K2YAuCl6 (Fm-3m); PW91; calculated lowest direct bandgap 2.528 eV